Computed values

[r2SCAN+rVV10] fluorinated rutile SnO2(110), with 4.7 terminal F and 4.7 bridging F per nm², after adsorbing 1.6 HF per nm², 1.29 nm² cell (remark: from a provisional projection; sensitive to the slab's thickness): mean ICOHP per F–H bond, added F with 1 H neighbours = -9.24 eV, mean BO(F–H) by ICOBI, added F bonded to 1 H = 0.66